Q: What does HSE06 on r2SCAN+rVV10 geometries give for an unsupported 6-cation-layer HfO2 (001) slab cleaved from the tetragonal P42/nmc phase (Miller indices referred to a 3.6 × 3.6 × 5.2 Å cell, 2 HF adsorbed per 25 Å² surface cell on each side) (remark: not checked against measurements; it may have no barrier to the lower form; sensitive to the arrangement of H; only metastable; the k-mesh can miss a band edge)?
A: The average ionization potential of the two surfaces is 8.25 eV, the electron affinity χ (two-surface average) is 2.45 eV and the calculated band gap (counting any surface states) is 5.8 eV.

Q: What does TASK on r2SCAN geometries give for ZnO (P63mc) with Ge on 6.25% of the Zn sites (2.6×10²¹ cm⁻³) (periodic array of neutral dopants, at the undoped r2SCAN lattice, no spin-orbit coupling) (remark: not checked against measurements)?
A: The Ev(doped) − Ev(undoped) for the lowest sublevel of the split edge is -0.445 eV, the VBM spectral weight (lowest split component) is 10 %, the doping shift ΔEv of the second-lowest-energy component of the split VB edge is 0.180 eV and the weight of the second-lowest split VBM level in the spectral function is 61 %.

Q: What does HISS give for H_i near the m-HfO2(001)/a-SiO2 interface (0.5 Å from interface 2 in a-SiO2, bonded to 1 O for q = +1 and to 2 Hf for q = -1) (remark: one site in one model; the same calculation in HSE06 missed its lab check)?
A: The (+1/-1) charge transition level above the VBM of monoclinic HfO2 is 4.82 eV.

Task: estimate the r2SCAN+rVV10 result for polar orthorhombic (Pca21) HfO2 with Si on 6.25% of the cation sites (single-domain (001) epitaxial film at -3% in-plane biaxial strain, single Hf30Si2O64 SQS, 1 ∥ long axis, 3 ∥ polarization defined relative to the fluorite phase) (remark: functionals disagree widely).
Answer: clamped-ion piezoelectric stress constant e33 0.57 C/m2 and e33 (internal-strain contribution) -0.54 C/m2

Task: estimate the r2SCAN result for an asymmetric Σ3 (55-7)/(-1-13) [1-10] tilt boundary in diamond-cubic germanium (remark: not checked against measurements; a lower structure may exist; may depend on the cell's size).
Answer: γGB 0.516 J/m² and ΔV/A 0.28 Å

Q: What does PBEsol on r2SCAN+rVV10 geometries give for a free-standing (101) film of 7 cation layers cut from polar orthorhombic (Pca21) ZrO2 (polar axis c, bare) (remark: not checked against measurements; it may have no barrier to the lower form; only metastable)?
A: The vacuum level (VL) offset of the +P face with respect to the −P face is -1.29 eV.

Q: What does PBEsol give for Be/O co-substituted wurtzite AlN (8.33% of cation sites Be, 8.33% of anion sites O) (zero stress, one Al44Be4N44O4 special quasirandom structure (SQS)) (remark: the same calculation in r2SCAN+rVV10 missed its lab check)?
A: The piezoelectric coupling coefficient kt^2 is 8.9 %.

Task: estimate the rev-vdW-DF2 result for the reaction Sc(MeCp)2* → Sc(cyclo[C(CH2)CHCHCHCH])(MeCp)* + H* on Al/Sc-terminated Al3Sc(111) (remark: this method puts whole depositions too far uphill).
Answer: reaction energy at infinite separation of the adsorbed species 0.07 eV

Q: What does transition-state theory on rev-vdW-DF2//r2SCAN+rVV10 give for HfCl4 adsorbed on a full inhibitor layer of methanesulfonic acid (bound by MeSO3H + OH* → CH3SO3* + H2O; 3.4 per nm²), less one molecule per cell, on a-SiO2 with a surface OH coverage of 4.1 per nm² (1.45 nm² supercell, gas pressure 10 Pa) (remark: not checked against measurements; one patch of a glass that a learned potential made; the slab has a lower form; with estimated vibrations)?
A: The log10 of the fractional coverage of physisorbed or chemisorbed intact molecules in equilibrium with the gas at 250 °C, not counting reactions is -5.2.

Q: What does HSE06-D3(BJ)//r2SCAN+rVV10 give for the reaction CH3(g) + H* → CH4(g) (abstraction by a radical) at a surface Si atom on H-covered (11-20) face of 4H-SiC (cell cross-section 1.07 nm² parallel to the surface) (remark: r2SCAN+rVV10 missed its lab check on barriers)?
A: The activation barrier from the adsorbed state is 0.18 eV, the transition-state energy relative to the separated reactants is 0.01 eV, the backward barrier from the adsorbed products is 0.99 eV and the ΔE‡_overall, largest rise from any state to a subsequent one, desorption step included is 0.18 eV.

Task: estimate the a collision-limit estimate on PBE0-D3(BJ) result for the gas-phase reaction MoCpEt(CO)3 → MoEt(CO)3 + Cp (remark: not checked against measurements).
Answer: upper bound on log10(k∞/s⁻¹) at 200 °C -19.3, upper bound on log10(k∞/s⁻¹) at 300 °C -12.2 and upper bound on log10(k∞/s⁻¹) at 400 °C -7.3

Q: What does r2SCAN with half a core hole give for an O atom (neighbours Ga at 1.87 Å (which has 4 O), Ga at 2.09 Å (5 O), Zn at 2.15 Å (4 O), Zn at 2.29 Å (5 O), In at 2.32 Å (6 O)) in a-InGaZnO4 (cooling rate 270 K/ps) (no defects, quench no. 4, restructured to lower energy, spectral broadening 1 eV, energy calibration based on the experimental peak position of ZnO) (remark: not checked against measurements; a learned potential made the glass)?
A: The O K-edge absorption intensity at the top of peak 1 of 3 (as a cross section) is 1.51 Mb, the O K-edge XANES peak height (absolute cross section, 2nd of 3 peaks) is 1.09 Mb and the oxygen K-edge X-ray absorption cross section at peak 3 of 3 is 0.93 Mb.